We ran rVV10 on S-site Cl (ClS) (site 5 of 6) in Mo2SnS6 in #156 (on 1 of 24 sublattice sites) and found that its calculated gap between filled and empty levels is 0.000 eV. When S-site Cl (ClS) (site 5 of 6) in W2MoS6 in #1 (on 1 of 24 sublattice sites) is calculated with HSE06+D3(BJ), the calculated gap between filled and empty levels is 0.855 eV, the net spin moment of the cell is 1 μB and the largest spin moment on one atom is 0.531 μB. When Ga2Al5GeSb8 in #1 (small pair separation) is calculated with GAM, the calculated gap between filled and empty levels is 0.000 eV. When Sn substituting for In in InAlBP3 in Pmn21 (1 in 4) is calculated with AM05, the calculated gap between filled and empty levels is 0.000 eV. We ran r2SCAN+D3(BJ) on a neutral H vacancy defect (VH) (site 1 of 2) in N2H3I3 in #11 (calculated in a cell of 32 atoms) and found that its calculated gap between filled and empty levels is 0.278 eV. We ran r2SCAN+D3(BJ) on a neutral Ta interstitial (Ta_i) in TiTa3O6 in #148 (calculated in a cell of 40 atoms) and found that its calculated gap between filled and empty levels is 0.135 eV. When P-site As (AsP) in ScPSe in #129 (As doping level: 6.25%) is calculated with HISS, the calculated gap between filled and empty levels is 0.030 eV. When As-site Sn (SnAs) (site 1 of 3) in ScAs3S6 in #11 (on 1 of 12 sublattice sites) is calculated with LDA, the calculated gap between filled and empty levels is 0.000 eV. We ran vdW-DF-cx on Sn3Ge4Se2Te5 in #8 and found that its calculated gap between filled and empty levels is 0.166 eV. We ran HSE06 on Rh6Sn6SbS5 in #1 (small pair separation) and found that its calculated gap between filled and empty levels is 0.000 eV. When a neutral Te vacancy (site 1 of 4) in Ga8Te4Se3S in P1 (32-atom cell) is calculated with LDA, the calculated gap between filled and empty levels is 0.124 eV. When NiRhF6 in R-3 is calculated with HSE06, the calculated gap between filled and empty levels is 1.950 eV and the largest spin moment on one atom is 1.798 μB. We ran HSE06 on Ga-site Si (SiGa) (12-fold site) in UIrGa5 in #123 (on 1 of 20 sublattice sites) and found that its calculated gap between filled and empty levels is 0.000 eV. When a neutral O vacancy defect (VO) (site 1 of 3) in SrMoGeO5 in #15 (calculated in a cell of 32 atoms) is calculated with r2SCAN (remark: doubtful), the calculated gap between filled and empty levels is 0.174 eV. When vanadium-site Fe (Fe_V) in VOF2 in #9 (on 1 of 8 sublattice sites) is calculated with HISS, the calculated gap between filled and empty levels is 3.533 eV, the net spin moment of the cell is 11 μB and the largest spin moment on one atom is 4.192 μB. When O-site Cl (ClO) (site 4 of 4) in Na4CoO4 in #2 (on 1 of 16 sublattice sites) is calculated with PBEsol (remark: not the ground state), the calculated gap between filled and empty levels is 0.193 eV.